HSE06 ΔSCF on r²SCAN+rVV10 geometries predicts that a surface Zn atom (bonded to 4 O; 1.3 Å below the adsorbate-free surface's top heavy atom; one of 3 alike) beside intact adsorbed Hf(NMe2)4 on (0001) face of wurtzite-structure ZnO after hydroxylation, carrying 5.6 OH bridges per nm² (adsorbed at an areal density of 0.92/nm²) (remark: its lab check passed, but had no case like this; the slab has an unscreened polarization field; the slab's own field lowers the top's lines by roughly 0.2 eV against the substrate's; a bond of the surface opens; less sure, as electrons probably drifted into a level that the hole pulls down) has a binding energy offset of the zinc 2p3/2 photoemission peak from the substrate's own peak of 0.55 eV. PBEsol ΔSCF on r²SCAN+rVV10 geometries predicts that a surface Zn atom (bonded to 3 S, and to O of the adsorbate; 0.3 Å below the adsorbate-free surface's top heavy atom; one of 2 alike) beside intact adsorbed MoO2Cl2 on bare zinc-blende ZnS(110) (adsorbed at an areal density of 0.82/nm²) (remark: its lab check passed, but had no case like this) has a binding energy offset of the zinc 2p3/2 photoemission peak from the substrate's own peak of -0.13 eV.